Simulation summary

At the r²SCAN level, a (001)-oriented slab of AgIrMoW (thickness t ≈ 10 Å (ordered-cell indices)) shows an electron work function of 4.21 eV. According to HSE, Cd₃SSe₂ [P3m1] has a calculated width of the largest electronic gap close to E_F of 1.560 eV and a calculated energy gap between occupied and unoccupied states of 1.560 eV. According to HSE, neutral O at an interstitial site in Pt₂Zr₂Sr [I4/mmm] (supercell of 25 atoms) has a N(E) within ~0.4 eV of E_F of 0.446 states/eV per atom. At the HSE06+BSE level, RbCdSbBr5Cl [P1] shows an E_b^exc of the direct-exciton ground state of 0.849 eV, an energy of the first bright exciton of 3.009 eV and a 589 nm refractive index with excitonic contributions included of 2.285. At the HSE level, MoTiC (112̄0) [R3m] (film thickness 6.0 Å) (remark: doubtful: it includes the strain energy of another functional's geometry) shows a surface energy per unit area of 3.29 J/m^2. According to r²SCAN, Gd on the Ca site in cubic calcium difluoride (1 of 8 replaced) (remark: doubtful) has a net spin magnetization integrated over the cell of 7.61 μB and a largest local spin magnetic moment μ_spin of 6.868 μB. At the HSE level, Zr₄N₃ (100) [I4/mmm] (film thickness 4.5 Å) shows a N(E) within ~0.2 eV of E_F of 0.300 states/eV per atom. At the HSE06+D3 level, a sheet of TlOCl [Pmmn] (1 layer) shows a mean nearest-neighbour distance of 2.328 Å, a distance between the outermost atomic planes of 5.805 Å, an a-axis lattice constant of 3.671 Å and a b-axis length of 4.160 Å.